First-principles data

crystal & space group & theory & remark & mixing enthalpy with respect to I-42m Cu2HgSnSe4 and I-42m Cu2HgSnS4 [meV per atom] \\
\hline
Cu2HgSnSeS3 & Cm & HSE12 & doubtful: it includes the strain energy of another functional's geometry & 3.170 \\